Simulation summary

AM05 predicts that CdSiF6 (R-3) has an E_f of -2.9 eV/atom. SCAN gives ordered Sr0.5Ca0.5Cd (Amm2, orthorhombic) (remark: doubtful: it includes the strain energy of another functional's geometry) an E_f of -0.4 eV/atom. LAK gives Au3PSe4 (Pmn21) (remark: doubtful: it includes the strain energy of another functional's geometry) an E_f of 0.0 eV/atom. vdW-DF-cx gives Ca2PdH4 (calcium palladium hydride) (I4/mmm, tetragonal) an E_f of -0.7 eV/atom. RPA@r²SCAN gives intermetallic CsNa2Bi (Fm-3m, cubic) an E_f of -0.5 eV/atom. LDA predicts that SrAuZn2Sn (Imm2) has an E_f of -0.5 eV/atom. PET-MAD-S 1.6 (machine-learned potential) gives LaYSeP (R3m, rhombohedral) an E_f of -2.1 eV/atom. HSE06 predicts that CsNaLi2Sn2S4 (Cm) (remark: doubtful: it includes the strain energy of another functional's geometry) has an E_f of -0.9 eV/atom. MACE-MPA-0 (machine-learned potential) gives Li3Zn (Fm-3m) an E_f of -0.1 eV/atom. r2SCAN predicts that intermetallic CaMgAl2 (Fm-3m, cubic) has an E_f of -0.1 eV/atom. RPA@r²SCAN gives intermetallic RhCu2Ga (P4/mmm, tetragonal) an E_f of -0.3 eV/atom. PET-OMat-S (machine-learned potential) gives Cd2HgSTe2 (P3m1, trigonal) an E_f of -0.4 eV/atom. LDA gives Ag2Ga2SSe3 (R3m) an E_f of -0.1 eV/atom. vdW-DF-C09 gives ordered MgS0.25Te0.5Se0.25 (Pm, monoclinic) an E_f of -1.1 eV/atom. optB88-vdW gives intermetallic Hf3Pt2Au (P4/mmm, tetragonal) (remark: doubtful: it includes the strain energy of another functional's geometry) an E_f of -0.9 eV/atom. r2SCAN predicts that W2SeSO8 (Cm, monoclinic) has an E_f of -1.4 eV/atom.